Simulation summary

Gd$_{6}$As$_{2}$P$_{3}$Te [No. 12] was studied in DFT (r2SCAN), where its formation energy equals -1.8 eV/atom.
TaNbCo4 [P-6m2] was studied in MACE-MPA-0 (machine-learned potential), where its formation energy equals -0.2 eV/atom.
Ti6Ga2P [P-62m] was studied in PET-OMat-S (machine-learned potential), where its formation energy equals -0.7 eV/atom.
MoRh$_{2}$Ga [No. 139] was studied in MACE-MPA-0 (machine-learned potential), where its formation energy equals -0.3 eV/atom.
Within hybrid DFT (HSE06), SrPbOSe$_{2}$ [No. 62] (remark: doubtful: it includes the strain energy of another functional's geometry) is found to have a formation energy of -1.2 eV/atom.
C15 PuPt$_{2}$ was studied in MACE-MPA-0 (machine-learned potential), where its formation energy equals -0.9 eV/atom. When PuPt2 (Fd-3m) is measured, the formation enthalpy is -190 kJ/mol (298 K, Knudsen effusion mass spectrometry).
Mg$_{2}$Sc$_{6}$O [No. 225] was studied in DFT (r2SCAN), where its formation energy equals -0.7 eV/atom.
MoCo$_{5}$Al$_{2}$ [No. 166] was studied in r2SCAN+rVV10 (remark: doubtful: it includes the strain energy of another functional's geometry), where its formation energy equals -0.2 eV/atom.
GeS2 [P41212] was studied in hybrid DFT (HSE06), where its formation energy equals -0.3 eV/atom. Experiment gives GeS2 (phase not stated) a formation enthalpy of -125.4 kJ/mol (298 K).
Within DFT (r2SCAN), BaAg$_{2}$C$_{2}$O$_{6}$ [No. 147] (remark: doubtful: it includes the strain energy of another functional's geometry) is found to have a formation energy of -1.5 eV/atom.
Within PET-OMat-S (machine-learned potential), IrRhZnGa [No. 216] is found to have a formation energy of -0.5 eV/atom.
Ga$_{7}$N$_{5}$P$_{2}$ [No. 119] was studied in DFT (r2SCAN), where its formation energy equals -0.4 eV/atom.
Within hybrid DFT (HSE06), NbCo2Si [Fm-3m] is found to have a formation energy of -0.5 eV/atom.
Within DFT (r2SCAN), Rb2K2ZnP2 [R-3m] is found to have a formation energy of -0.5 eV/atom.
Within MS-B86bl, WSn$_{2}$S$_{6}$ [No. 148] (remark: doubtful: it includes the strain energy of another functional's geometry) is found to have a formation energy of -0.3 eV/atom.
Within MS1, Os4Si3Ge3 [C222] (remark: doubtful: it includes the strain energy of another functional's geometry) is found to have a formation energy of -0.1 eV/atom.